[DFT (r2SCAN)] NiPd9Zn2 (P4/mmm): mean Bader charge on nickel atoms = 0.38 e, mean Bader charge on palladium atoms = -0.17 e, mean Bader charge on zinc atoms = 0.57 e